RPBE gives the fcc Cu(111)/bcc Ta(110)/fcc Cu(111) trilayer with a spacer 7 atomic planes thick (listed from the bottom up, matched at 14:10:14 surface cells, strained by up to 2.1%, each crystal's close-packed rows turned from the last one's by 9° then 9°, the two leads aligned) (remark: the same calculation in r2SCAN missed its lab check; an idealized interface) a Ta/upper Cu interface work of adhesion of 2.77 J/m^2.

r2SCAN + Landauer transport gives S at the grain boundary of a Σ7 (321)[-111] symmetric tilt bicrystal of fcc Cu (substituting for Cu, 4.18 solute atoms per nm²) (remark: this method missed its lab check on pure metals' clean boundaries; may not be converged) a solute-induced increase in specific grain boundary resistance of 0.519 fΩ m², a resistance-area product of 0.676 fΩ m², a mean electron reflection probability of 43.6 % and a Landauer conductance per unit area of 0.6448 ×10¹⁵ S/m².

B2GP-PLYP-D3(BJ)//ωB97X-D3(BJ) predicts that gaseous GaO2 (name: gallium dioxide) has an EA_adiab of 4.11 eV.

PBE0-D3(BJ)//ωB97X-D3(BJ) gives the gas-phase electron-impact dissociative ionization ReOF4 + e⁻ → O⁺ + ReF4 + 2e⁻ (remark: not checked against measurements) a reaction threshold energy from thermochemistry at 0 K of 19.94 eV.

B2GP-PLYP-D3(BJ)//ωB97X-D3(BJ) predicts that the gas-phase ion-pair formation e⁻ + iPrCp → C8H10⁺ (SMILES CC(C)C1=CC=C[C]1) (rearranged) + H⁻ + e⁻ (parent molecule: isopropylcyclopentadienyl radical) (remark: not checked against measurements) has a reaction threshold energy from thermochemistry at 0 K of 11.44 eV.

transition-state theory on HSE06-D3(BJ)//r2SCAN+rVV10 gives the reaction [CHO2]* + Mo(CO)6 → [CHO2]Mo(CO)5* + CO at a full inhibitor layer of HCOOH (bound by HCOOH + OH* → CHO2* + H2O; 4.5 per nm²), less one molecule per cell, on amorphous Al2O3 with 7.2 OH per 100 Å² of surface (1.11 nm² cell, gas at 10 Pa) (remark: not checked against measurements; an unconfirmed saddle; one patch of a glass that a learned potential made; the slab has a lower form; with estimated vibrations) an activation energy for reaction out of the adsorbed state from the Arrhenius equation at 250 °C of 1.39 eV, a log10 of the forward rate constant from the adsorbed state (s⁻¹) at 250 °C of -1.1, a base-10 logarithm of the reverse rate coefficient in s⁻¹ at 250 °C of 7.0 and a log10 of the reaction probability at 250 °C of -11.5.

r2SCAN on HSE06 geometries predicts that a vacant Ge site in zinc-blende GeSi (F-43m) (an ordered alloy, charge -2, spin 1, about D2d symmetry, nucleus: Ge with 4 Si at 2.40 to 2.42 Å, 6.37 Å from the atom with the most spin, mean of 4 alike) (remark: a lower, rearranged state exists; the state is in doubt) has an atomic spin population (Voronoi partitioning) of 0.015 electrons.

HSE06 on r2SCAN geometries predicts that an O atom (bonded to 1 In, 1 Ga and 1 Zn; 2.64 Å from the defect) at an O vacancy holding one H (charge +1; as H on metal; the missing O was bonded to 2 In, 1 Ga and 1 Zn; nearest metals Ga at 1.8 Å, In at 2.2 Å, In at 2.3 Å, Zn at 2.4 Å and In at 3.6 Å) in non-crystalline InGaZnO4 formed by cooling at 270 kelvin per picosecond (remark: such values missed their lab check; a learned potential made the glass) has an oxygen-17 quadrupolar coupling C_Q of 5.08 MHz.